| formula | space group | system | functional | remark | highest zone-center phonon [cm⁻¹] |
|---|---|---|---|---|---|
| In3AlN2PAs | P1 | under uniaxial strain of -3% in the [001] direction | DFT-PBEsol | without LO-TO splitting | 665 |
| RbMgZnBO3Br2 | R3 | on the lattice of KMgZnBO3Br2 | DFT-HSE06 | without LO-TO splitting | 1292 |
| PtRhWV | Pmmm | - | PET-OMat-S (machine-learned potential) | without LO-TO splitting | 228 |
| Fe5Sn | Cmmm | on the lattice of Fe5Ge | DFT-r2SCAN | without LO-TO splitting | 350 |
| Hg4SnSe2Te3 | Cm | - | PET-MAD-S 1.6 (machine-learned potential) | without LO-TO splitting | 179 |
| AlB2-type magnesium diboride | - | - | PET-OMAD-S (machine-learned potential) | without LO-TO splitting | 748 |
| Ga2AgGe | P4/mmm | - | DFT-r2SCAN | doubtful: it relaxed to a cell whose proportions differ from the given one's by over 8%; without LO-TO splitting | 139 |
| Al2In4NSbAs4 | Pm | +1.5% strain along [100], no Poisson relaxation | DFT-PBEsol | without LO-TO splitting | 479 |